DFT results

AgBi₃O₂(PO₄)₂ (space group P1), H interstitial (Hᵢ), chemical potential limit: equilibrium with host decomposition phases / r²SCAN with HSE06 band edges / E_f(q = +1, EF = E_VBM): -0.81 eV / E_f(q = 0, EF = E_VBM): 1.92 eV / E_f(q = -1, EF = E_VBM): 4.71 eV
BaMg₃TiN₄ (space group Cm), missing N atom (VN), Wyckoff site 2a, (x, y, z) = (0.62, 0, 0.37), atomic chemical potentials minimizing the defect formation energy / r²SCAN with HSE06 band edges (remark: further charges may be stable) / E_f(q = +3, EF = E_VBM): -2.93 eV / E_f(q = +2, EF = E_VBM): -2.31 eV / E_f(q = +1, EF = E_VBM): -0.87 eV / E_f(q = 0, EF = E_VBM): 1.79 eV
ZnTe (space group P63mc), Zn on Te's site, site 2b at 1/3 2/3 0.22, in the growth that favours it most / r²SCAN+rVV10 with HSE06 band edges / E_f(q = +2, EF = E_VBM): 1.22 eV / E_f(q = +1, EF = E_VBM): 1.84 eV / E_f(q = 0, EF = E_VBM): 2.53 eV / E_f(q = -1, EF = E_VBM): 3.94 eV / E_f(q = -2, EF = E_VBM): 5.75 eV / E_f(q = -3, EF = E_VBM): 8.55 eV
Ga₇AlO₁₂ (space group P1̄), missing Al atom (VAl), at the chemical potential limit most favorable to the defect / r²SCAN with HSE06 band edges / E_f(q = +2, EF = E_VBM): 4.22 eV / E_f(q = +1, EF = E_VBM): 5.16 eV / E_f(q = -2, EF = E_VBM): 9.85 eV / E_f(q = -3, EF = E_VBM): 12.47 eV
tantalum oxide phosphate (space group Pnma), missing O atom (VO), Wyckoff site 4a, (x, y, z) = (0, 0, 0), atomic chemical potentials minimizing the defect formation energy / r²SCAN with HSE06 band edges (remark: further charges may be stable; By its imaginary polar vibration the perfect crystal would distort at 0 K, and these numbers are for the undistorted form) / E_f(q = +2, EF = E_VBM): -4.49 eV / E_f(q = +1, EF = E_VBM): -0.94 eV / E_f(q = 0, EF = E_VBM): 3.13 eV
Ag₂CdZn₃Ga₂S₈ (space group P1), Sr dopant on an Ag site (SrAg), Wyckoff site 1a, (x, y, z) = (0.49, 0.32, 0.52), atomic chemical potentials minimizing the defect formation energy / r²SCAN with HSE06 band edges / E_f(q = +1, EF = E_VBM): 0.00 eV / E_f(q = 0, EF = E_VBM): 2.63 eV / E_f(q = -1, EF = E_VBM): 5.70 eV
GaAl₄Sb₅ (space group Imm2), missing Ga atom (VGa), at the chemical potential limit most favorable to the defect / r²SCAN+rVV10 with HSE06 band edges (remark: further charges may be stable) / E_f(q = +1, EF = E_VBM): 2.49 eV / E_f(q = 0, EF = E_VBM): 2.77 eV / E_f(q = -1, EF = E_VBM): 2.89 eV / E_f(q = -2, EF = E_VBM): 3.64 eV / E_f(q = -3, EF = E_VBM): 4.49 eV
Ag2BeGeS4 (space group I-4), S vacancy, in the growth that favours it most / r²SCAN with HSE06 band edges / E_f(q = +2, EF = E_VBM): 0.41 eV / E_f(q = +1, EF = E_VBM): 1.31 eV / E_f(q = 0, EF = E_VBM): 1.33 eV